We ran GGA-PBEsol on a (110)-oriented surface of CsCl-type CdTm (space group No. 221) (slab thickness = 5.2 Å) and found that its surface energy γ is 0.88 J m⁻².

We ran rev-vdW-DF2 on a (0001)-oriented surface of Al₂ScSi₂ (space group No. 164) (slab thickness = 12.3 Å) (remark: doubtful: it includes the strain energy of another functional's geometry) and found that its surface energy γ is 1.08 J m⁻².